formula & system & functional & remark & quadrupole coupling C_Q of ⁷¹Ga [MHz] & field-gradient asymmetry η \\
\hline
underdense amorphous InGaZnO$_{4}$ of density 4.75 g/cm³ & Ga atom (bonded to 4 O at 1.78 to 1.86 Å), defect-free, quenched sample 3 & r²SCAN & such values missed their lab check; a learned potential made the glass & -13.0 & 0.28 \\